DFT results

compound & symmetry & theory & remark & result \\
\hline
C₁₄H₂₈CoNa₂O₂₀ & #2 & r2SCAN+U+rVV10 & - & atomic volume 8.6 Å3/atom \\
SnIn₆Zn & #12 & r2SCAN meta-GGA & - & reflectivity at 450 nm 90 %; reflectivity at 550 nm 89 %; reflectivity at 633 nm 88 %; reflectivity at 650 nm 88 % \\
AuPd₃Sr₄ & #25 & r2SCAN meta-GGA & - & volume-normalized absorption cross section of a small nanosphere in water (400–700 nm) 25 μm²/μm³; volume-normalized absorption cross section of a small nanosphere in water (700–1350 nm) 8.1 μm²/μm³ \\
Ga₃Pt₄Ba₂Sb & #115 & r2SCAN meta-GGA & - & volume-normalized absorption cross section of a small nanosphere in water (400–700 nm) 26 μm²/μm³; volume-normalized absorption cross section of a small nanosphere in water (700–1350 nm) 4.8 μm²/μm³ \\
CuInTi4Se8 & R3m & r2SCAN meta-GGA & - & ab-plane hole mass 6.6 m₀; m*h,∥c 15 m₀ \\
BiRh₂Sr₅ & #140 & r2SCAN meta-GGA & - & reflectivity at 450 nm 43 %; reflectivity at 550 nm 39 %; reflectivity at 633 nm 40 %; reflectivity at 650 nm 39 % \\
Zn₃O₉S₂ & #63 & r2SCAN+SOC & - & SOC-induced valence-band spin splitting 0.00 meV; valence-band spin-splitting strength αv 0.00 eV Å; conduction band spin-splitting energy 0.00 meV; coefficient α of the linear-in-k spin splitting in the conduction band 0.00 eV Å \\
TiGe₂F₈ & #12 & r2SCAN+SOC & - & band gap Eg including spin-orbit coupling (r2SCAN) 2.78 eV \\
C₁₂H₁₅BrN₂O₂ & #11 & HSE06 hybrid DFT & - & theoretical energy band gap 4.18 eV \\
C₁₂H₁₂O₃S & #2 & r2SCAN+rVV10 & - & E_f -0.25 eV per atom \\
Ni₅HfSi & #123 & r2SCAN meta-GGA & - & Hf 5d orbital occupancy per atom 3.2; occupied Hf 5d band center relative to the Fermi level -3.49 eV; Ni 3d orbital occupancy per atom 8.9; occupied Ni 3d band center relative to the Fermi level -2.51 eV; Si 3p orbital occupancy per atom 3.2; occupied Si 3p band center relative to the Fermi level -4.69 eV \\
Au₅AgSc₄ & #123 & r2SCAN meta-GGA & - & volume-normalized absorption cross section of a small nanosphere in water (400–700 nm) 23 μm²/μm³; volume-normalized absorption cross section of a small nanosphere in water (700–1350 nm) 8.5 μm²/μm³ \\
Ni₂TbB₂C & #139 & r2SCAN meta-GGA & - & resistivity–mean free path product along the worst axis 13.1 ×10⁻¹⁶ Ω m² \\
CsSbCl₄F₂ & #84 & r2SCAN+rVV10 shifted to the HSE06 gap & - & photon energy at which the direct absorption coefficient reaches 1 μm⁻¹ 4.29 eV; theoretical onset–gap separation (E_onset − E_gap) 0.60 eV; photon energy at which the direct absorption coefficient reaches 10 μm⁻¹ 4.91 eV; coefficient of direct absorption for 589 nm light 0.00 per μm; ideal solar cell efficiency η (thickness L = 0.5 μm, direct absorption) 0.0 % \\
Sn₄Rh₆Sc & #187 & r2SCAN meta-GGA & - & shortest Rh–Sn bond length 2.57 Å; shortest Sc–Sn bond length 3.20 Å \\
Co₅MoTi₄ & #123 & r2SCAN meta-GGA & metallic, and in good metals electrons carry most of the heat & bulk-to-shear modulus ratio 1.93; vl 6.35 km/s; transverse wave speed cT 3.51 km/s; Debye velocity 3.92 km/s; Debye temperature (ΘD) 491 K; minimum lattice thermal conductivity 1.3 W/(m K) \\